DFT results

G0W0@HSE06 with spin-orbit coupling gives ordered InSb₀.₅As₀.₅ [P4̄m2, No. 115] (start: HSE06) a class margin from G₀W₀ quasiparticle energies of 0.09 eV and a signed inversion gap at the G0W0 level (negative when bands are inverted) of 0.09 eV.